At the PBE+D3 level, In3P2As (space group P3m1) (+2% biaxial strain in the (0001) plane) (remark: doubtful: the gap is so narrow that the bands may be crossed or inverted) shows a theoretical band gap of 0.03 eV.
According to DFT-PBEsol, Sn₅OS₄ (space group I4/mmm) has a theoretical band gap of 0.00 eV.
At the DFT-PBEsol level, MoTiTe₄ (space group P4/mmm) (+0.75% biaxial strain in the (001) plane) shows an ε_zz (z normal to the (001) plane) of -1.013 %.
At the DFT-PBEsol level, ordered Hf₀.₅Zr₀.₅O₂ (space group P4̄m2) (+3% shear strain between [001] and [110]) shows an average nearest-neighbor distance ⟨d_NN⟩ of 2.064 Å, a shortest Zr nearest-neighbour distance of 2.070 Å and a distance from Zr to its farthest first-shell neighbor of 2.073 Å.
At the DFT-PBE level, TaNbO₅ (space group P2/m) (+0.75% biaxial strain in the (001) plane) shows a theoretical lowest direct band-gap energy E_dir of 2.646 eV.
At the hybrid DFT (HSE06) level, a sheet of indium monosulfide (-0.8% uniaxial strain in its plane, at right angles to a shortest lattice vector) shows an IP of 6.91 eV.
At the DFT-PBEsol level, PbZnTe₂ (space group R3̄m) shows a V/N of 27.6 A^3/atom.
At the DFT-PBE level, ordered W₀.₇₅Mo₀.₂₅Te₂ (space group Pm) shows a mean density of states in a window of roughly ±0.4 eV centred on E_F of 0.303 states/eV per atom.